With PBEsol on HSE06 geometries, we obtain for the mean line of the regular N atoms inside the amorphous Si2N2O in a stack of Si2N2O on Si(001) (remark: one small model of the interface) a σ of the initial-state N 1s core-level shifts over atoms of 0.35 eV.